CuAu-I ordered InGaAs₂, silver substitutional on gallium, an ordered alloy, in its lowest form at each charge by HSE06 (remark: the spin is unsure; it may have changed its form; not checked against measurements) => ΔE_form(-1% strain, uniaxial stress ∥ [100], tetragonal cell, q = 0) 39 meV